Simulation summary

r2SCAN+rVV10 run on α-cristobalite SiO₂(101) with 4.9 single Si-OH groups per nm², reaction O-Zr(NEtMe)3* + NH3 → O-Zr(NH2)(NEtMe)2* + HNEtMe (co-reactant's ligand exchange; following O-H* + Zr(NEtMe)4 → O-Zr(NEtMe)3* + HNEtMe; the grafted Zr is bonded to one O and one OH of the surface), 1.63 nm² simulation cell finished: zero-point correction to the activation barrier (from the adsorbed state) = -0.02 eV, zero-point correction to the transition-state energy (relative to the separated reactants) = 0.04 eV, zero-point correction to the adsorption energy before reaction = 0.06 eV, zero-point correction to the reaction energy (from the separated reactants to the separated products) = 0.05 eV
ωB97M-V//ωB97X-D3(BJ) run on CHClI⁺ formation from gas-phase CH₂ClI (e⁻ + CH₂ClI → CHClI⁺ + H + 2e⁻) finished: thermochemical threshold energy at 0 K = 12.06 eV